Calculated properties

crystal	case	functional	remark	result
bare W(110)	reaction Mo(C6H6)2 → C12H11Mo* + H* (by C-H scission) at a full inhibitor layer of aniline (bound by aniline → C6H6N* + ½ H2; 2.7 per nm²), less one molecule per cell,, 1.48 nm² cell, gas at 10 Pa	transition-state theory on r2SCAN+rVV10	not checked against measurements; a spectator ligand has slipped on or left its metal; an unconfirmed saddle; other bonds change too; with estimated vibrations	log10 of the rate constant of the reverse reaction in s⁻¹ at 250 °C 3.6
bare Ru(0001) slab	bis(1-dimethylamino-2-propoxo)nickel adsorbed, 1.57 nm² surface unit cell	r2SCAN+rVV10	the adsorbed molecule has a nearly broken bond	d_min(Ni_molecule–Ru_surface) 2.52 Å; d_min(O_molecule–Ru_surface) 2.15 Å; d_min(N_molecule–Ru_surface) 2.33 Å; max. Δd/d0 of the molecule's Ni-N bonds on adsorption 115 %; net molecular charge in the adsorbed state (Bader partitioning) -0.36 e
amorphous HfO2 surface with an OH density of 6.7 nm⁻²	reaction O-H* + HfCp(NMe2)3 → O-Hf(C5H5)(NMe2)2* + HNMe2 (HfCp(NMe2)3 = (cyclopentadienyl)tris(dimethylamido)hafnium) at a full inhibitor layer of 1-hexyne (bound by BuCCH + OH* → C6H9* + H2O; 5.0 per nm²), cell footprint 1.19 nm², gas pressure set to 10 Pa	transition-state theory on rev-vdW-DF2//r2SCAN+rVV10	not checked against measurements; from a constrained structure, not a true saddle; one patch of a glass that a learned potential made; with estimated vibrations	Arrhenius activation energy at 250 °C, relative to the adsorbed state 8.05 eV; log10 k_fwd (k_fwd in s⁻¹, adsorbed reactant) at 250 °C -69.5; log10 of the probability of reaction per gas-surface collision at 250 °C -82.5
bare TiN(100)	HfCl4 adsorbed on a full inhibitor layer of bis(dimethylamino)dimethylsilane (bound by SiMe2(NMe2)2 → SiC4H12N* + C2H6N*; 1.1 per nm²), less one molecule per cell,, 1.78 nm² cell	r2SCAN+rVV10	-	d_min(Cl_molecule–Ti_surface) 2.62 Å; d_min(Hf_molecule–N_surface) 2.01 Å; vertical distance of the precursor's Hf above the undisturbed layer's highest heavy atom -0.8 Å; net molecular charge in the adsorbed state (Bader partitioning) -0.65 e